Calculations on the reaction MoH2Cp2* + H* → MoHCp2* + H2* on Mo(321) precovered with 10.8 H per nm² (1.67 nm² cell) with r²SCAN+rVV10//rev-vdW-DF2 (remark: the same calculation in rev-vdW-DF2 missed its lab check on clean surfaces' barriers; an adsorbate's ring lies on the surface, and has nearly left its metal; the barrier may be too high, as the path starts above the reactants' lowest state) yield an energy barrier measured from the isolated adsorbed reactants of 2.49 eV.
Calculations on the reaction CCCHCHO* + O* → CCCHCO* + OH* on Rh(100) with rev-vdW-DF2 (remark: this method missed its lab check) yield an energy barrier measured from the isolated adsorbed reactants of 1.45 eV.
Calculations on the step AlI3* + CuI* → AlI4* + Cu* on the η2-CuAl(001) surface terminated by Al/Cu (setting b < c < a) with rev-vdW-DF2 (remark: this method missed its lab check; only an estimate, as no saddle converged; further bonds break past the saddle) yield an energy barrier measured from the isolated adsorbed reactants of 1.02 eV.
With r²SCAN+rVV10//rev-vdW-DF2, we obtain for the reaction CoCl2* + Si* → CoCl* + SiCl* on Co/Si-terminated CoSi2(110) (remark: the same calculation in rev-vdW-DF2 missed its lab check; the saddle is only one stage's, and another may be higher; DFT didn't follow the whole path) an energy barrier measured from the isolated adsorbed reactants of 0.61 eV.
Calculations on the BH3 + Cl → BH2 + HCl reaction with all species adsorbed on W(110) with r²SCAN+rVV10//rev-vdW-DF2 (remark: the same calculation in rev-vdW-DF2 missed its lab check) yield an energy barrier measured from the isolated adsorbed reactants of 2.47 eV.
Calculations on Si3H8* + I* → SiH3SiH2SiH2* + HI* at the Si-terminated (10-12) facet of TaSi2 with 6.5 I per nm² already preadsorbed (1.53 nm² cell) with r²SCAN+rVV10//rev-vdW-DF2 (remark: the same calculation in rev-vdW-DF2 missed its lab check on clean surfaces' barriers; the surface itself rearranges; an adsorbed state may be short-lived; it may split as it lands; the barrier may be too high, as the path starts above the reactants' lowest state; the layer rearranges into a higher form than its reference, and a lower one may exist; the search may have missed a lower arrangement of the layer; a lower path, on which other bonds change too, may exist) yield an energy barrier measured from the isolated adsorbed reactants of 2.35 eV.
Calculations on MoBr4* + SiH3* → MoBr3* + SiH3Br* on the Si-terminated hexagonal MoSi2(10-11) surface with RPBE//rev-vdW-DF2 (remark: the surface itself rearranges; the path's real top is probably higher; only an estimate, as no saddle converged; further bonds break past the saddle) yield an energy barrier measured from the isolated adsorbed reactants of 0.45 eV.
With r²SCAN+rVV10//rev-vdW-DF2, we obtain for the elementary step NiCl2(ads) + Al(ads) → AlCl(ads) + NiCl(ads) on the Al-terminated (10-11) surface of Ni2Al3 (remark: the same calculation in rev-vdW-DF2 missed its lab check; the saddle is only one stage's, and another may be higher; DFT didn't follow the whole path) an energy barrier measured from the isolated adsorbed reactants of 0.93 eV.
With optB88-vdW//rev-vdW-DF2, we obtain for the reaction Ti(N(CH3)2)2(NH)Cl2* + H* → Ti(N(CH3)2)2(NH)Cl* + HCl* on N/Ti-terminated TiN(100) (remark: the same calculation in rev-vdW-DF2 missed its lab check; the path's real top is probably higher; only an estimate, as no saddle converged; a reactant or product has no intact minimum) an energy barrier measured from the isolated adsorbed reactants of 2.17 eV.
Calculations on Ir(CH2CHCH2)* + O* -> Ir* + CH2CH(CH2)O* on iridium(100) with r²SCAN+rVV10//rev-vdW-DF2 (remark: the same calculation in rev-vdW-DF2 missed its lab check; the saddle is only one stage's, and another may be higher; DFT didn't follow the whole path; an earlier saddle may be higher) yield an energy barrier measured from the isolated adsorbed reactants of 1.33 eV.
With optB88-vdW//rev-vdW-DF2, we obtain for the reaction Al(CH3)2Cl* + NiCl2* → Al(CH3)2Cl2* + NiCl* on Al-terminated NiAl(100) (remark: the same calculation in rev-vdW-DF2 missed its lab check; only an estimate, as no saddle converged; further bonds break past the saddle) an energy barrier measured from the isolated adsorbed reactants of 0.29 eV.
Calculations on the reaction ZrI4* + AlH3* → AlH3I* + ZrI3* on D0₂₃-structured ZrAl3(110) with Al termination with rev-vdW-DF2 (remark: this method missed its lab check) yield an energy barrier measured from the isolated adsorbed reactants of 0.79 eV.